DFT results

| Crystal | Space group | Method | Mean atomic volume [Å³ per atom] |
|---|---|---|---|
| sodium chromium technetium oxide (NaCrTc2O6) | #146 | r2SCAN+U | 10.9 |